{"formula": "InSSbTe2", "case": "2D slab", "xc": "DFT (PBEsol)", "remark": "doubtful", "ionization potential [eV]": 5.72}
{"formula": "Hg3InNa8Pb4", "sg": "No. 187", "case": "(0001) biaxial strain, ε_∥ = +3%, ε_⊥ = 0", "xc": "DFT-LDA", "calculated VBM–CBM gap [eV]": 0.00}
{"formula": "AuAg7InSn", "sg": "Pm", "xc": "SevenNet-0 (machine-learned potential)", "lowest optical phonon frequency at Γ (imaginary shown as negative) [cm-1]": 28.22}
{"formula": "NbSi2Zr", "sg": "No. 26", "xc": "PET-OMat-S (machine-learned potential)", "lowest optical phonon frequency at Γ (imaginary shown as negative) [cm-1]": 114.5}
{"formula": "HfN3Ta2", "sg": "No. 174", "xc": "DFT-LDA", "formation energy per atom [eV/atom]": -1.73}
{"formula": "GaB2N3", "sg": "Imm2", "case": "+1.6% biaxial strain in the (001) plane, other dimensions held", "xc": "DFT (PBEsol)", "calculated VBM–CBM gap [eV]": 2.90}
{"formula": "half-Heusler BiNiY", "case": "-1.5% (001) biaxial strain", "xc": "DFT (PBE)", "energy relative to the unstrained structure [meV per atom]": 6.399, "mean in-plane stress (negative in compression) [GPa]": -2.980}
{"formula": "B5InN2Sb4", "sg": "No. 156", "xc": "MACE-MPA-0 (machine-learned potential)", "lowest optical phonon frequency at Γ (imaginary shown as negative) [cm-1]": -358.9}